Calculated properties

With HSE06 with spin–orbit coupling, we obtain for TaP (tantalum phosphide) (I4_1md) an undoped conductivity σ divided by scattering time τ at 300 K of 18 ×10¹⁸ per Ω m s, an undoped conductivity σ divided by scattering time τ at 600 K of 29 ×10¹⁸ per Ω m s and an undoped conductivity σ divided by scattering time τ at 900 K of 41 ×10¹⁸ per Ω m s. Calculations on SnPtSe4 (P2/m) with HSE06 hybrid DFT yield an optical permittivity ε_opt of 11.9, an optical refractive index of 3.45, an optical anisotropy Δn of 0.713, a reflectance in the transparent region below the gap of 0.303 and an electronic dipole polarizability of 26.7 Å³ per formula unit. With r2SCAN+U and HSE06, we obtain for CaMnSiO4(OH) (P212121) (remark: signs depend on the cell's orientation) a piezoelectric stress constant (e14) of 0.06 C m⁻², a piezoelectric stress constant (e25) of -0.02 C m⁻² and a piezoelectric stress constant (e36) of 0.09 C m⁻². Calculations on AlOCl (aluminum oxychloride) (Pca2_1) (at a temperature of 300 K) with r2SCAN+rVV10 yield a median speed of heat-carrying phonons along the lowest-κ direction of 1.9 km/s and a median lifetime of heat-carrying phonons along the direction of lowest thermal conductivity of 11 ps. With r2SCAN+U and HSE06, we obtain for Nb6MnK2Cl18 (R-3) an optical permittivity ε_opt of 4.41, an ε_ion of 5.12, an optical refractive index of 2.10, an optical anisotropy Δn of 0.007, a reflectance in the transparent region below the gap of 0.126 and an electronic dipole polarizability of 79.2 Å³ per formula unit. With r2SCAN meta-GGA, we obtain for Zn2NI (Pnma) a volume of 19.8 Å^3/atom. Calculations on electron transport in RbCa2Ta3O10 (rubidium calcium tantalate) (P4/mmm) with HSE06 with spin–orbit coupling yield a largest ratio of power factor to scattering time at 300 K of 3.9 ×10¹⁰ W/(m K² s), a largest ratio of power factor to scattering time at 600 K of 9.7 ×10¹⁰ W/(m K² s) and a largest ratio of power factor to scattering time at 900 K of 18 ×10¹⁰ W/(m K² s). With r2SCAN+rVV10, we obtain for PSe (P2_1/c) a 1D u_rms(P) at 298 K of 0.163 Å and a 1D u_rms(Se) at 298 K of 0.172 Å.